{"compound": "amorphous InGaZnO4 (cooled at 270 K/ps)", "system": "O atom (bonded to 1 In and 3 Zn; 2.86 Å from the defect) at interstitial H (charge -1; as a hydroxyl; nearest metals Ga at 2.3 Å, Ga at 2.3 Å, Zn at 2.4 Å, Zn at 2.5 Å and In at 3.2 Å)", "method": "DFT-r2SCAN", "remark": "not checked against measurements; a learned potential made the glass; metals trap two of the electrons, and in HSE06 such forms are almost never as stable as charge +1; includes a lasting rearrangement of the glass; without the cell's charged background, about 0.2 eV higher per unit of positive charge; with the core hole its sign may differ", "initial-state O 1s binding-energy shift (relative to its element's mean in the defect-free film) [eV]": 0.33, "initial-state O 1s binding-energy shift (relative to the same atom without the defect) [eV]": 0.16}